First-principles data

Task: estimate the HSE result for V2PdSi2 (Immm) (using the Ti2PdSi2 cell parameters).
Answer: calculated bandgap energy 0.00 eV

Task: estimate the DFT-LDA result for Ag2AsS3 (Imm2).
Answer: heat of formation -0.14 eV per atom

Task: estimate the r²SCAN result for ordered Hf0.5Zr0.5TiN (Pm).
Answer: density of states within about 0.2 eV of the Fermi energy 0.440 states/eV per atom, direction-averaged Drude plasma frequency 3.613 eV and orientation-averaged ρλ product 15.12 10⁻¹⁶ Ω m²

Task: estimate the GGA-PBEsol result for MgHf2In (Fm-3m).
Answer: atomic volume 20.6 Å³ per atom

Task: estimate the PBEsol+SOC result for NaIH6 (R-3m).
Answer: calculated bandgap energy 0.53 eV

Q: What does GGA-PBEsol give for AuGeAs (R3m)?
A: The heat of formation is 0.07 eV per atom.

Task: estimate the SCAN+rVV10 result for cobalt zirconium hexafluoride (R-3) (at p = 3 GPa).
Answer: max. atomic spin moment ms 2.770 Bohr magnetons

Task: estimate the GGA-PBEsol result for SrMg2Hf2O7 (I4/mmm).
Answer: Debye temperature ΘD from the average sound velocity 524.9 K